DFT results

Task: estimate the r2SCAN meta-GGA result for HfTi5Ru6 in Immm.
Answer: distance between the nearest titanium and ruthenium atoms 2.62 Å and distance between the nearest hafnium and ruthenium atoms 2.70 Å

Q: What does r2SCAN meta-GGA give for orthorhombic Ti3PdPt2 in Cmmm, no. 65?
A: The N_3d(EF) of Ti in states/(eV·Ti atom) is 0.93, the N_4d(EF) of Pd in states/(eV·Pd atom) is 0.24 and the N_5d(EF) of Pt in states/(eV·Pt atom) is 0.23.

Task: estimate the r2SCAN meta-GGA result for tetragonal MgZnGa5 in P4/mmm, no. 123.
Answer: EFG tensor eigenvalue Vzz for Mg 0.36 ×10²¹ V/m², asymmetry parameter η of the Mg EFG tensor 0.00, abs(CQ) for Mg 1.74 MHz and highest pure quadrupole resonance frequency of magnesium 0.523 MHz

Q: What does r2SCAN meta-GGA give for tetragonal URhIn5 in P4/mmm, no. 123?
A: The electronic DOS at the Fermi energy is 0.37 per eV per atom.

Q: What does r2SCAN meta-GGA give for Cu5O4(AsO4)2 in P-1?
A: The distance between the nearest arsenic and oxygen atoms is 1.65 Å and the distance between the nearest copper and oxygen atoms is 1.83 Å.

Q: What does r2SCAN meta-GGA give for Ca5MgAu6 in Immm?
A: The bulk modulus B is 58 GPa.

Q: What does r²SCAN+rVV10 shifted to the HSE06 gap give for trigonal TlCaPuBr6 in P-31c, no. 163?
A: The optical absorption edge at 1 μm⁻¹ (direct transitions only) is 3.63 eV, the calculated offset of the absorption onset above the band gap is 0.33 eV, the optical absorption edge at 10 μm⁻¹ (direct transitions only) is 5.68 eV, the 589 nm absorption coefficient due to k-conserving transitions is 0.00 per μm and the ideal solar cell efficiency for a 0.5 μm thick absorber with direct absorption only is 0.4 %.

Task: estimate the r2SCAN meta-GGA result for orthorhombic Ti6FeIn2 in Amm2, no. 38.
Answer: Ti 3d electron count per atom (filled states) 2.9, barycentre of the filled part of the Ti 3d band referenced to the Fermi energy -1.23 eV, Fe 3d electron count per atom (filled states) 6.9, barycentre of the filled part of the Fe 3d band referenced to the Fermi energy -2.11 eV, In 5s electron count per atom (filled states) 1.2 and barycentre of the filled part of the In 5s band referenced to the Fermi energy -5.83 eV

Q: What does r2SCAN meta-GGA give for the 237Np Mössbauer spectrum of monoclinic UNpO5 in C2/c, no. 15?
A: The Np Mössbauer isomer shift with respect to NpAl2 is -35 mm/s.

Task: estimate the r2SCAN meta-GGA result for orthorhombic TiNiRuZn in Pmmm, no. 47.
Answer: bulk modulus B 198 GPa

Task: estimate the r2SCAN meta-GGA result for tetragonal NiRuRhPt in I-4m2, no. 119.
Answer: atomic volume 13.3 Å³ per atom

Task: estimate the r2SCAN meta-GGA result for orthorhombic La4NiAu3 in Pmm2, no. 25.
Answer: hyperbolic bandwidth 0.00 eV and mean imaginary part of the interband dielectric function from 800 to 2500 nm 33

Q: What does r2SCAN meta-GGA give for monoclinic V9Ir in C2/m, no. 12?
A: The reflectivity (450 nm) is 53 %, the reflectivity (550 nm) is 57 %, the reflectivity (633 nm) is 60 % and the reflectivity (650 nm) is 60 %.

Task: estimate the r²SCAN+rVV10 result for RbCuRuCl6 in C2.
Answer: local magnetic moment on Cu 0.50 μ_B and local magnetic moment on Ru 0.83 μ_B

Task: estimate the r2SCAN meta-GGA result for monoclinic Ca2CeTaN4 in P2/m, no. 10.
Answer: E_f -1.46 eV per atom

Q: What does r²SCAN shifted to the HSE06 gap give for orthorhombic LaTaON2 in Fmmm, no. 69?
A: The calculated offset of the absorption onset above the band gap is 0.05 eV, the optical absorption edge at 10 μm⁻¹ (direct transitions only) is 2.10 eV, the 589 nm absorption coefficient due to k-conserving transitions is 10 per μm and the ideal solar cell efficiency for a 0.5 μm thick absorber with direct absorption only is 28.1 %.